{"compound": "Ba2Si", "space_group": "Fm-3m", "system": "+1.5% biaxial strain in the (001) plane", "method": "DFT (PBEsol)", "total energy per atom referenced to zero strain [meV atom⁻¹]": 2.596, "half-trace of the in-plane stress tensor (compression negative) [GPa]": 0.779}
{"compound": "Sb2SnTe4", "system": "2D slab, -1% biaxial strain in its plane", "method": "MACE-MPA-0 (machine-learned potential)", "total energy per atom referenced to zero strain [meV atom⁻¹]": 1.190, "average in-plane stress σ_2D (+ tensile, − compressive) [N/m]": -0.811}
{"compound": "Co2FePt", "space_group": "Cm", "system": "-0.75% uniaxial strain along [001]", "method": "SevenNet-l3i5 (machine-learned potential)", "total energy per atom referenced to zero strain [meV atom⁻¹]": 0.631, "longitudinal stress in uniaxial tension (+) or compression (−) [GPa]": -2.189}
{"compound": "Mg3GaAlO6", "space_group": "R3m", "system": "+1% uniaxial strain along [0001]", "method": "r²SCAN+rVV10", "total energy per atom referenced to zero strain [meV atom⁻¹]": 0.764, "longitudinal stress in uniaxial tension (+) or compression (−) [GPa]": 2.261}
{"compound": "Ge3O8Sn", "space_group": "P2", "system": "+1% uniaxial strain along [001]", "method": "rigid-ion Morse (force field)", "total energy per atom referenced to zero strain [meV atom⁻¹]": 1.099, "longitudinal stress in uniaxial tension (+) or compression (−) [GPa]": 3.543}
{"compound": "Bi5Sb3", "space_group": "R3m", "system": "+1.6% uniaxial strain along [11-20]", "method": "PET-OMAD-S (machine-learned potential)", "total energy per atom referenced to zero strain [meV atom⁻¹]": 1.194, "longitudinal stress in uniaxial tension (+) or compression (−) [GPa]": 0.752}
{"compound": "Se2W", "system": "2D slab, +1% biaxial strain in its plane", "method": "GFN1-xTB (tight binding)", "total energy per atom referenced to zero strain [meV atom⁻¹]": 2.352, "average in-plane stress σ_2D (+ tensile, − compressive) [N/m]": 1.182}
{"compound": "Br3CsHg", "space_group": "Pm-3m", "system": "-1% uniaxial strain along [111]", "method": "DFT (PBEsol)", "total energy per atom referenced to zero strain [meV atom⁻¹]": 0.242, "longitudinal stress in uniaxial tension (+) or compression (−) [GPa]": -0.215}
{"compound": "Br2ClIIn2Tl2", "space_group": "P4mm", "system": "-3.6% uniaxial strain along [110]", "method": "DFT (PBE)", "total energy per atom referenced to zero strain [meV atom⁻¹]": 3.268, "longitudinal stress in uniaxial tension (+) or compression (−) [GPa]": -0.827}
{"compound": "MgGeO3", "space_group": "Cm", "system": "+3% shear strain between [010] and [100]", "method": "rigid-ion Morse (force field)", "total energy per atom referenced to zero strain [meV atom⁻¹]": 2.175, "tangential stress [GPa]": 2.137}
{"compound": "Ge4SiSn3", "space_group": "P-43m", "system": "-2.4% biaxial strain in the (001) plane", "method": "GFN1-xTB (tight binding)", "total energy per atom referenced to zero strain [meV atom⁻¹]": 8.000, "half-trace of the in-plane stress tensor (compression negative) [GPa]": -2.023}
{"compound": "B4Co3Fe5", "space_group": "Cm", "system": "-1.6% biaxial strain in the (010) plane", "method": "MACE-MPA-0 (machine-learned potential)", "total energy per atom referenced to zero strain [meV atom⁻¹]": 6.988, "half-trace of the in-plane stress tensor (compression negative) [GPa]": -8.080}
{"compound": "Se2Sn", "system": "2D slab, -1.2% uniaxial strain in its plane, at right angles to a shortest lattice vector", "method": "WC", "total energy per atom referenced to zero strain [meV atom⁻¹]": 1.273, "in-plane uniaxial stress (+ tensile, − compressive) [N/m]": -0.746}
{"compound": "C4HfNbTa2", "space_group": "P2/m", "system": "+3% shear strain between [010] and [001]", "method": "PET-OMAD-S (machine-learned potential)", "remark": "doubtful: a label or description may not fit the structure that was computed", "total energy per atom referenced to zero strain [meV atom⁻¹]": 5.057, "tangential stress [GPa]": 4.857}
{"compound": "AlB4GaN6", "space_group": "Pm", "system": "-3% biaxial strain in the (001) plane, other dimensions held", "method": "DFT (r2SCAN)", "total energy per atom referenced to zero strain [meV atom⁻¹]": 32.24, "half-trace of the in-plane stress tensor (compression negative) [GPa]": -23.93}
{"compound": "AlAs8Ga7", "space_group": "Cm", "system": "+1% biaxial strain in the (100) plane", "method": "GFN1-xTB (tight binding)", "total energy per atom referenced to zero strain [meV atom⁻¹]": 1.582, "half-trace of the in-plane stress tensor (compression negative) [GPa]": 1.101}
{"compound": "Li2ScTa", "space_group": "Pmm2", "system": "+0.75% uniaxial strain along [100]", "method": "PET-MAD-S 1.6 (machine-learned potential)", "total energy per atom referenced to zero strain [meV atom⁻¹]": 0.382, "longitudinal stress in uniaxial tension (+) or compression (−) [GPa]": 0.866}
{"compound": "CuKN2V", "space_group": "P-4m2", "system": "+2% uniaxial strain along [110]", "method": "SevenNet-0 (machine-learned potential)", "total energy per atom referenced to zero strain [meV atom⁻¹]": 2.421, "longitudinal stress in uniaxial tension (+) or compression (−) [GPa]": 2.530}
{"compound": "As3BGa2", "space_group": "Imm2", "system": "-3% biaxial strain in the (010) plane", "method": "DFT (LDA)", "total energy per atom referenced to zero strain [meV atom⁻¹]": 22.05, "half-trace of the in-plane stress tensor (compression negative) [GPa]": -6.447}
{"compound": "MoSSe", "system": "2D slab, -1% biaxial strain in its plane", "method": "Stillinger-Weber (force field)", "total energy per atom referenced to zero strain [meV atom⁻¹]": 2.489, "average in-plane stress σ_2D (+ tensile, − compressive) [N/m]": -1.360}
{"compound": "Ga3In2Sb5", "space_group": "R3m", "system": "-2% biaxial strain in the (0001) plane", "method": "DFT (PBE)", "total energy per atom referenced to zero strain [meV atom⁻¹]": 7.578, "half-trace of the in-plane stress tensor (compression negative) [GPa]": -1.902}
{"compound": "IrRu4W", "space_group": "Amm2", "system": "-3.6% uniaxial strain along [100]", "method": "PET-OMat-S (machine-learned potential)", "total energy per atom referenced to zero strain [meV atom⁻¹]": 28.69, "longitudinal stress in uniaxial tension (+) or compression (−) [GPa]": -17.86}
{"compound": "HgZnS2", "space_group": "Cm", "system": "+1.5% uniaxial strain along [010]", "method": "MACE-MPA-0+D3(BJ) (machine-learned potential)", "total energy per atom referenced to zero strain [meV atom⁻¹]": 0.832, "longitudinal stress in uniaxial tension (+) or compression (−) [GPa]": 0.786}
{"compound": "HfSi4Zr3", "space_group": "Pm", "system": "+2.4% shear strain between [100] and [010]", "method": "PET-OMat-S (machine-learned potential)", "total energy per atom referenced to zero strain [meV atom⁻¹]": 2.217, "tangential stress [GPa]": 1.688}